BaRhSi2 (R-3m) by SCAN => DOS near EF (about ±0.2 eV) 0.652 states/eV per atom, ⟨vF⟩ 4.107 10⁵ m/s